Computed values

* GaN(101̄0) with one NH₂ on each surface Ga atom and one H on each surface N atom, surface Ga atom (bonded to 3 N, and to S of the adsorbate; 1.8 Å below the adsorbate-free surface's top heavy atom) beside the adsorbed product of the step NH2* + H2S → SH* + NH3, coverage 1.01 per nm²: r²SCAN ΔSCF on r²SCAN+rVV10 geometries (remark: its lab check passed, but had no case like this; the product may have lower forms) EB(Ga 2p3/2) − EB(substrate Ga 2p3/2) 0.29 eV, initial-state contribution to the Ga 2p3/2 core-level shift relative to the substrate peak 0.20 eV, final-state contribution to the Ga 2p3/2 core-level shift relative to the substrate peak 0.09 eV
* adsorbate-free β-Ga₂O₃(010), surface Ga atom (bonded to 5 O; 1.7 Å below the adsorbate-free surface's top heavy atom) beside reacted SiCl4 (split into Cl2Si (on O) and 2 × Cl (on Ga)), coverage 0.73 per nm²: HSE06 ΔSCF on r²SCAN+rVV10 geometries (remark: its lab check passed, but had no case like this; the surface is metastable, as it has a lower form; other products may be lower) EB(Ga 2p3/2) − EB(substrate Ga 2p3/2) 0.89 eV
* amorphous InGaZnO4 with 6.9 OH per nm², surface Ga atom (bonded to 4 O; 4.7 Å below the adsorbate-free surface's top heavy atom) beside the adsorbed product of the step O-H* + O-AlMeCl* → (O)2AlCl* + CH4 (earlier: AlMe2Cl monomer binds at O-H and loses Me as CH4), coverage 0.86 per nm²: r²SCAN ΔSCF on r²SCAN+rVV10 geometries (remark: its lab check passed, but had no case like this; one small patch, and a learned potential made the glass; the surface is metastable, as it has a lower form; the product may have lower forms) EB(Ga 2p3/2) − EB(substrate Ga 2p3/2) -0.21 eV, initial-state contribution to the Ga 2p3/2 core-level shift relative to the substrate peak -0.31 eV, final-state contribution to the Ga 2p3/2 core-level shift relative to the substrate peak 0.10 eV